## ordered CaGa1.5Al2.5 (P-4m2, no. 115)
DFT-r2SCAN results
remark: metallic, and in good metals electrons carry most of the heat
bulk over shear modulus: 2.25
longitudinal sound speed: 5.35 km/s
transverse sound speed: 2.82 km/s
mean sound speed: 3.16 km/s
Debye temperature: 344 K
minimum lattice thermal conductivity: 0.82 W/(m K)